First-principles data

DFT (LDA) predicts that the neutral Vac_Ag defect in orthorhombic AgKRbP (space group Amm2) (32-atom supercell) has a calculated widest gap in the density of states around EF of 0.879 eV and a calculated energy gap between occupied and unoccupied states of 0.000 eV.